Calculated properties

According to G0W0@ωB97X-D3(BJ)//ωB97X-D3(BJ), gaseous MgHCl (name: chlorohydridomagnesium) has an electron binding energy of occupied level 1, numbered downward from the highest with degenerate levels taken together of 11.0 eV.
According to LC-ωPBE-D3(BJ)/SMD//B3LYP-D4, H<sub>2</sub>F<sub>3</sub>⁻ attack on a Si(OSiH<sub>3</sub>)(OH)<sub>2</sub>-OH cluster representing SiO<sub>2</sub> with Si–O bond rupture in aqueous medium (associative attack at 1 molar etchant, with 3 more water molecules included explicitly) (remark: this method missed its lab check; the change with temperature is unreliable) has a log10(k<sub>Eyring</sub>/s⁻¹) per bond at 80 °C with 1 mol/L etchant of 3.1.
At the HSE06 level, substitutional vanadium on the As site in arsenic triselenide [#12] (at the 4i position with 6 Se nearest neighbours at 2.68 Å on average) (remark: a further charge may be stable; this method missed its lab check) shows a highest stable charge state of 0.00 e and a lower end of the stable charge-state range of -1 e.
At the PBEsol on HSE06 geometries level, a complex of substitutional Ge on the Al site and substitutional Ge on the Al site in wurtzite aluminum nitride [#186] (charge -1, spin 1/2, about Cs symmetry, nucleus: Al with 4 N at 1.82 to 1.90 Å, 4.42 Å from the atom with the most spin, mean of 2 alike) (remark: this charge is never the stable one; the isotropic part lacks core polarization) shows an a<sub>iso</sub>(²⁷Al) of 9.12 MHz and a ²⁷Al anisotropic hyperfine constant b (A∥ = a + 2b) of 0.18 MHz.
According to PBEsol on HSE06 geometries, substitutional Re on the Mg site in periclase (magnesium oxide) (charge +2, spin 3/2, about Oh symmetry, nucleus: Re with 6 O at 2.04 Å, part of the defect and with the most spin) has a Voronoi spin population of the atom of 2.086 electrons.
At the HSE06 level, Ar in an interstitial position in hexagonal molybdenum disilicide (remark: this charge state isn't settled) shows a nearest-neighbour distance d<sub>NN</sub> of Ar (neighbour: Mo), charge +2 of 2.20 Å, a nearest-neighbour distance d<sub>NN</sub> of Ar (neighbour: Si), charge 0 of 2.25 Å and a nearest-neighbour distance d<sub>NN</sub> of Ar (neighbour: Si), charge -2 of 2.33 Å.
According to PBE0-D3(BJ) on r2SCAN+rVV10 geometries, the reaction Si-F + H2S → Si-SH + HF of one molecule with one Si-F bond in amorphous Si<sub>36</sub>F<sub>8</sub>O<sub>68</sub> representing fluorosilicate glass (SiOF) with 7 at.% F (one typical 1.58 Å bond, first coordination shell of the target Si: 1 × F at 1.58 Å and 3 × O at 1.60, 1.62, 1.62 Å, leaving F 1-fold coordinated by Si) (remark: not checked against measurements; the glass is a bond-switching model) has an E(pre-reaction complex) − E(empty glass) − E(free molecule) of -0.45 eV.
At the LAK on r2SCAN geometries level, a Zn atom (neighbours O at 1.95, 1.97 and 1.98 Å; H at 1.65 Å; nearest metal In at 2.87 Å; 1.64 Å from the defect) at interstitial H (charge -1; as H on metal; nearest metals Zn at 1.6 Å, In at 2.2 Å, Zn at 2.4 Å, Zn at 3.1 Å and In at 3.3 Å) in amorphous In-Zn oxide (In:Zn = 1:2) (remark: such values missed their lab check; a learned potential made the glass; usually not the lowest form at this charge) shows a ⁶⁷Zn quadrupolar coupling constant C_Q of -12.8 MHz and an electric-field-gradient (EFG) asymmetry η of 0.65.
According to RPBE, boundary diffusion of C in hcp Ru along the (20-21)[1-210] symmetric tilt boundary (remark: the same calculation in r2SCAN missed its lab check) has a sum of migration energy along [1-210] and any defect formation energy of 0.84 eV, a sum of migration energy along [10-1-4] and any defect formation energy of 2.40 eV, an activation energy difference relative to bulk diffusion, along the easiest direction of -0.56 eV and a Q<sub>gb</sub> − Q<sub>v</sub> + E<sub>seg</sub> (minimum over directions, E<sub>seg</sub> < 0 for segregation) of -1.70 eV.
According to PBEsol, the band of the Mo-O stretch of O bonded to Mo (one mode per cell) at the reacting site after the step MoO2Cl2 → MoO2Cl* + Cl* on GaN(10-10) (bare) (computational cell 1.0 nm² in area) (remark: the product may have lower forms) has a mean length of the bonds involved in the stretch of 1.670 Å.
According to HISS, a Ge dangling bond (backed by two Ge and one O) with added O near the interface of GeO2 on Ge(001) (distance from interface 1 into the Ge: 0.8 Å) (remark: one site in one model; the site was built around H, so may be tight; a lower structure may be missing; the passivant also bonds to other atoms; its depth differs with its charge; not checked against measurements) has a passivation reaction energy referenced to molecular O<sub>2</sub> (E<sub>F</sub> at Ge mid-gap, negative = exothermic) of -2.41 eV and an energy of passivation by H<sub>2</sub>O with release of H<sub>2</sub> (exothermic if negative), Fermi level at mid-gap of germanium of 0.35 eV.
According to HSE06, substitutional Bi on the Y site in trigonal yttrium oxyfluoride (remark: a charge may not be stable) has a no-phonon line energy for electron trapping by the defect in charge state +1 of 5.35 eV, a Franck–Condon shift for electron capture at charge +1 of 1.21 eV, a mean phonon energy ħω for electron capture at q = +1 of 64 meV, a Huang–Rhys factor (lower bound) for electron capture in the +1 charge state of 18.9, a classical barrier for nonradiative electron capture in the +1 charge state of 3.55 eV and a photoluminescence peak energy for radiative recombination of a conduction-band electron with the defect in charge state +1 of 4.14 eV.
At the HSE06 level, a complex of H in an interstitial position and antisite Ga on the As sublattice in zinc-blende gallium arsenide (spin state with total moment 1 μB for defect charge 0 and 0 μB for defect charge -1) shows a (0/−) defect level above the top of the valence band of 0.46 eV and a (0/−) defect level below the bottom of the conduction band of 0.89 eV.
According to rev-vdW-DF2//r2SCAN+rVV10, SiF4 adsorbed on a free monolayer of WS2 (coverage 0.72 per nm², intact) (remark: not checked against measurements) has an adsorption energy E<sub>ads</sub> (negative = exothermic) of -0.20 eV.
At the HSE06 on r2SCAN geometries level, an O atom (bonded to 1 Ga and 3 Zn; 3.52 Å from the defect) at an O vacancy (charge +2; the missing O was bonded to 4 Zn; nearest metals Zn at 1.6 Å, Zn at 1.9 Å, Zn at 2.2 Å, Zn at 2.5 Å and Zn at 3.1 Å) in amorphous Ga-Zn oxide (Ga:Zn = 1:5) (remark: such values missed their lab check; a learned potential made the glass; includes a lasting rearrangement of the glass) shows a ¹⁷O quadrupolar coupling constant C_Q of -2.52 MHz.
At the ωB97M-V//ωB97X-D3(BJ) level, the gas-phase dissociation PMe2(NEtMe)⁺ → PMe2 + NEtMe⁺ (rearranged) (remark: not checked against measurements) shows a dissociation energy D_0 of 1.04 eV.